| Crystal | Symmetry | Functional | Result |
|---|---|---|---|
| Ac$_2$CuCoO$_6$ | C2/m | r²SCAN+U | absolute value of the spin moment μ$_S$ at the Cu site (SOC included) 0.84 Bohr magnetons; absolute value of the spin moment μ$_S$ at the Co site (SOC included) 2.75 Bohr magnetons; net spin moment μ$_S$ from a spin-orbit calculation 2.00 μB per formula unit |
| Hf$_3$Fe$_8$Ga | R3m | DFT-r2SCAN | absolute value of the spin moment μ$_S$ at the Hf site (SOC included) 0.54 Bohr magnetons; absolute value of the spin moment μ$_S$ at the Fe site (SOC included) 2.40 Bohr magnetons; net spin moment μ$_S$ from a spin-orbit calculation 15.24 μB per formula unit |
| Ce$_3$Os$_4$Ge$_{13}$ | P4$_2$mc | DFT-r2SCAN | absolute value of the spin moment μ$_S$ at the Ce site (SOC included) 0.56 Bohr magnetons |
| In₂USe₃ | C2/m | r²SCAN+rVV10 | absolute value of the spin moment μ$_S$ at the U site (SOC included) 1.91 Bohr magnetons; net spin moment μ$_S$ from a spin-orbit calculation 1.90 μB per formula unit |